formula	space group	functional	result
Ni1 O4 V1	C2/m	r2SCAN+U	elastic constant (C44) 45.5 GPa; elastic constant (C55) 58.0 GPa; elastic constant (C66) 62.9 GPa; elastic constant (C15) 3.5 GPa; elastic constant (C25) -7.8 GPa; elastic constant (C35) 0.1 GPa
Ga2 Ge1 O5	Pnnm	r²SCAN	elastic constant (C44) 56.8 GPa; elastic constant (C55) 53.6 GPa; elastic constant (C66) 81.3 GPa
Cr1 Mo3 V6	P2_1/m	r²SCAN	elastic constant (C11) 220 GPa; elastic constant (C12) 130 GPa; elastic constant (C13) 138 GPa; elastic constant (C22) 248 GPa; elastic constant (C23) 143 GPa; elastic constant (C33) 207 GPa
Mo2 Se3 Te1	P3m1	r2SCAN+rVV10	elastic constant (C11) 170 GPa; elastic constant (C12) 40.9 GPa; elastic constant (C13) 11.7 GPa; elastic constant (C33) 48.6 GPa; elastic constant (C44) 16.2 GPa; elastic constant (C14) 0.1 GPa
Co1 Ge2 Rh1 V2	Pm	r²SCAN	elastic constant (C11) 299 GPa; elastic constant (C12) 139 GPa; elastic constant (C13) 129 GPa; elastic constant (C22) 293 GPa; elastic constant (C23) 129 GPa; elastic constant (C33) 312 GPa
Ag1 Pd1 Sn2	P-3m1	r²SCAN	elastic constant (C11) 105 GPa; elastic constant (C12) 85.1 GPa; elastic constant (C13) 61.2 GPa; elastic constant (C33) 140 GPa; elastic constant (C44) 43.5 GPa; elastic constant (C14) 5.1 GPa
Se3 Sn4 Te1	Pm	r2SCAN+rVV10	elastic constant (C44) 16.0 GPa; elastic constant (C55) 19.2 GPa; elastic constant (C66) 35.9 GPa; elastic constant (C15) 0.7 GPa; elastic constant (C25) 0.1 GPa; elastic constant (C35) 0.2 GPa
Cr5 O16 P4	P-1	r2SCAN+U	elastic constant (C24) 27.7 GPa; elastic constant (C25) 7.7 GPa; elastic constant (C26) 14.5 GPa; elastic constant (C34) 20.4 GPa; elastic constant (C35) -3.1 GPa; elastic constant (C36) 10.8 GPa
Al1 Mg3 Sr1	P2_1/m	r²SCAN	elastic constant (C44) 36.1 GPa; elastic constant (C55) 15.9 GPa; elastic constant (C66) 26.7 GPa; elastic constant (C15) 3.4 GPa; elastic constant (C25) -1.7 GPa; elastic constant (C35) -3.4 GPa
Y2HfZrAs4	P2/m	r²SCAN	elastic constant (C11) 186 GPa; elastic constant (C12) 52.0 GPa; elastic constant (C13) 73.5 GPa; elastic constant (C22) 187 GPa; elastic constant (C23) 73.2 GPa; elastic constant (C33) 168 GPa
C5H4MnN2O5	P21	r2SCAN+rVV10	elastic constant (C11) 99.0 GPa; elastic constant (C12) 19.7 GPa; elastic constant (C13) 28.4 GPa; elastic constant (C22) 27.1 GPa; elastic constant (C23) 36.6 GPa; elastic constant (C33) 57.1 GPa
Ba2 Mn3 O8	C2/m	r2SCAN+U	elastic constant (C46) 1.0 GPa
alpha-MoO3	-	r2SCAN+rVV10	elastic constant (C11) 43.5 GPa; elastic constant (C12) 39.3 GPa; elastic constant (C13) 24.1 GPa; elastic constant (C22) 282 GPa; elastic constant (C23) 53.7 GPa; elastic constant (C33) 164 GPa
Au1 F4 Na1	I4/mcm	r²SCAN	elastic constant (C11) 56.2 GPa; elastic constant (C12) 31.3 GPa; elastic constant (C13) 26.8 GPa; elastic constant (C33) 73.1 GPa; elastic constant (C44) 22.5 GPa; elastic constant (C66) 26.3 GPa
C34H28CaN2O8P2	C2	r2SCAN+rVV10	elastic constant (C11) 16.2 GPa; elastic constant (C12) 9.8 GPa; elastic constant (C13) 12.9 GPa; elastic constant (C22) 24.0 GPa; elastic constant (C23) 8.1 GPa; elastic constant (C33) 49.1 GPa
Mg3 Mn1 S4	P2/c	r²SCAN	elastic constant (C44) 52.9 GPa; elastic constant (C55) 53.1 GPa; elastic constant (C66) 54.7 GPa; elastic constant (C15) 2.0 GPa; elastic constant (C25) -2.4 GPa; elastic constant (C35) 0.1 GPa